Calculated properties

tetragonal P42/nmc HfO2 with Be substituting 3.12% of the cation sites and charge-compensating vacancies on 1.56% of the O sites, polar-phase (111) in-plane lattice, ε_∥ = -2%, this phase in its lowest-energy epitaxial orientation, single quasirandom Hf31BeO63 supercell; HSE06 on r2SCAN+rVV10 geometries (remark: not checked against measurements; the tetragonal cell is distorted, and is tetragonal only on average); highest filled level relative to the polar Pca21 film's (aligned at the anions): -0.11 eV; lowest empty level relative to the polar Pca21 film's (aligned at the anions): 0.51 eV
polar orthorhombic (Pca21) HfO2 with Ba on 6.25% of the cation sites and compensating vacancies on 3.12% of the O sites, polar-phase (001) in-plane lattice, ε_∥ = +2%, this phase in its lowest-energy epitaxial orientation, single quasirandom Hf30Ba2O62 supercell; HSE06 on r2SCAN+rVV10 geometries (remark: not checked against measurements); highest filled level relative to the polar Pca21 film's (aligned at the anions): -0.02 eV; lowest empty level relative to the polar Pca21 film's (aligned at the anions): 0.11 eV
tetragonal (P42/nmc) ZrO2 with Gd on 12.5% of the cation sites and compensating vacancies on 3.12% of the O sites, clamped to the polar phase's (001) plane at 0% biaxial strain, in its own lowest orientation, one quasi-random Zr28Gd4O62 cell; HSE06 on r2SCAN+rVV10 geometries (remark: not checked against measurements; a more distorted form of the stress-free polar phase is lower; the tetragonal cell is distorted, and is tetragonal only on average; 4f levels left out); highest filled level relative to the polar Pca21 film's (aligned at the anions): -0.04 eV; lowest empty level relative to the polar Pca21 film's (aligned at the anions): 0.43 eV
antipolar orthorhombic (Pbca) HfO2 with Er on 6.25% of the cation sites and compensating vacancies on 1.56% of the O sites, clamped to the polar phase's (001) plane at +2% biaxial strain, in its own lowest orientation, one quasi-random Hf30Er2O63 cell; HSE06 on r2SCAN+rVV10 geometries (remark: not checked against measurements; 4f levels left out); highest filled level relative to the polar Pca21 film's (aligned at the anions): -0.07 eV; lowest empty level relative to the polar Pca21 film's (aligned at the anions): 0.43 eV
polar orthorhombic Hf0.5Zr0.5O2 (space group 29) with a cation-site Sn fraction of 6.25%, polar-phase (111) in-plane lattice, ε_∥ = -2%, this phase in its lowest-energy epitaxial orientation, single quasirandom Hf15Zr15Sn2O64 supercell; HSE06 on r2SCAN+rVV10 geometries (remark: not checked against measurements); highest filled level relative to the polar Pca21 film's (aligned at the anions): 0.00 eV; lowest empty level relative to the polar Pca21 film's (aligned at the anions): 0.00 eV
tetragonal (P42/nmc) Hf0.5Zr0.5O2 with Y on 12.5% of the cation sites and compensating vacancies on 3.12% of the O sites, clamped to the polar phase's (001) plane at +2% biaxial strain, in its own lowest orientation, one quasi-random Hf14Zr14Y4O62 cell; HSE06 on r2SCAN+rVV10 geometries (remark: not checked against measurements; the tetragonal cell is distorted, and is tetragonal only on average); highest filled level relative to the polar Pca21 film's (aligned at the anions): -0.01 eV; lowest empty level relative to the polar Pca21 film's (aligned at the anions): 0.25 eV
polar orthorhombic (Pca21) HfO2 with Gd on 12.5% of the cation sites and compensating vacancies on 3.12% of the O sites, polar-phase (111) in-plane lattice, ε_∥ = 0%, this phase in its lowest-energy epitaxial orientation, single quasirandom Hf28Gd4O62 supercell; HSE06 on r2SCAN+rVV10 geometries (remark: not checked against measurements; 4f levels left out); highest filled level relative to the polar Pca21 film's (aligned at the anions): 0.00 eV; lowest empty level relative to the polar Pca21 film's (aligned at the anions): 0.00 eV